Calculated properties

Crystal	Space group	Theory	Remark	Enthalpy of formation [eV atom⁻¹]
TaNb2AsO10	Pm	WC	doubtful: it includes the strain energy of another functional's geometry	-2.23
Cd3Sn5S8	Fmm2	MACE-MPA-0 (machine-learned potential)	doubtful: it includes the strain energy of another functional's geometry	-0.29
Ni2GaBi	Pmn21, no. 31	GGA-PBE	-	-0.12
Ge3Si	P3m1, no. 156	GGA-PBE	-	0.04
MnFeF5	C2/c, no. 15	PBE+U	-	-2.79
SiSn	Pm-3m	r2SCAN+rVV10	doubtful: it includes the strain energy of another functional's geometry	0.61
La2AlAs3	P-6m2	r²SCAN	doubtful: it includes the strain energy of another functional's geometry	-1.03
CuAg	Pm-3m, no. 221	PET-OMat-S (machine-learned potential)	-	0.11